Computed values

| compound | symmetry | case | method | minimum direct band gap Eg (G0W0 on r2SCAN) [eV] | r2SCAN-based G0W0 direct–fundamental gap difference [eV] |
|---|---|---|---|---|---|
| ZnAlON | Pca21 | start: r²SCAN | G₀W₀@r²SCAN | 4.38 | 0.00 |